Calculated properties

Al(Me-amd)Cl2 adsorbed on Al/Ni-terminated NiAl(110), Me-amd: N,N'-dimethylacetamidinate by r2SCAN+rVV10//rev-vdW-DF2 (remark: the same calculation in rev-vdW-DF2 missed its lab check on binding energies) => G_ads (harmonic), 10 Pa, 200 °C -0.13 eV, G_ads (harmonic), 10 Pa, 300 °C 0.18 eV
AlCl2I adsorbed on the ZrAl3(110) surface, D0₂₃ structure, Al-terminated by r2SCAN+rVV10//rev-vdW-DF2 (remark: the same calculation in rev-vdW-DF2 missed its lab check on binding energies) => G_ads (harmonic), 10 Pa, 200 °C -1.12 eV, G_ads (harmonic), 10 Pa, 300 °C -0.85 eV, G_ads (harmonic), 10 Pa, 400 °C -0.59 eV
Ru(acac)2(CO)2 adsorbed on Al-terminated RuAl(100), acac: acetylacetonate by rev-vdW-DF2 (remark: this method missed its lab check on binding energies) => G_ads (harmonic), 10 Pa, 200 °C -2.93 eV, G_ads (harmonic), 10 Pa, 300 °C -2.59 eV, G_ads (harmonic), 10 Pa, 400 °C -2.25 eV
atomic I adsorbed on Al/Cu-terminated θ-CuAl2(101) by rev-vdW-DF2 (remark: this method missed its lab check on binding energies) => G_ads (harmonic), 10 Pa, 200 °C -1.87 eV, G_ads (harmonic), 10 Pa, 300 °C -1.67 eV, G_ads (harmonic), 10 Pa, 400 °C -1.46 eV